Calculated properties

W$_9$Tl$_2$Si$_{16}$ (tungsten thallium silicide) [No. 1], dopants far apart / HSE06 / computed HOMO-LUMO gap 0.000 eV
Lu$_2$Ge$_2$O$_7$ [No. 12] / HSE06 / computed largest spacing between adjacent energy levels near the Fermi level 5.739 eV / computed HOMO-LUMO gap 5.739 eV
ScRbGeBr$_6$(11$\bar{2}$0) [No. 149], film 14.0 angstroms in thickness / sX-LDA / E$_{vac}$ − E$_{CBM}$ 3.47 eV
Mn2Fe3Co2 [C2/m] / MEAM (force field) / bulk modulus 178 GPa
PtNiF$_2$ (platinum nickel fluoride) [No. 166], (11$\bar{2}$0) facet, film 7.0 angstroms in thickness / r2SCAN / largest local magnetic moment (spin contribution) 1.735 Bohr magnetons
La-Au-In-Ga compound LaAuInGa$_2$ [No. 44], (100) facet, film 6.5 angstroms in thickness / N12 / E$_{surf}$ 0.99 J m⁻²
Co$_2$Al$_3$Si (cobalt aluminum silicide) [No. 227] / LDA / N(E) within ~0.4 eV of E$_F$ 0.343 states/eV per atom
HfSHBr [No. 160], freestanding sheet, 1 layer thick / GLLB-SC / conduction-band effective mass 2.31 m0
Hf4PtGa3 [Pmm2], neutral Ga vacancy (site 3 of 3), 32-atom cell / MS-B86bl / N(E) within ~0.4 eV of E$_F$ 0.632 states/eV per atom
WMoC (tungsten molybdenum carbide) [No. 29], (100) facet, film 12.1 angstroms in thickness / r2SCAN / N(E) within ~0.2 eV of E$_F$ 0.551 states/eV per atom
VNbRbCsN$_4$ [No. 216] / r2SCAN / longitudinal acoustic velocity (polycrystalline average) 6.017 km s⁻¹ / transverse sound velocity v$_t$ of the polycrystalline aggregate 2.935 km s⁻¹ / Debye characteristic temperature from elastic data 363.2 K
BiGaSe3 [P-1], neutral F interstitial, 30-atom cell, from the pure elements / HSE06 (remark: doubtful: it includes the strain energy of another functional's geometry) / formation energy -1.92 eV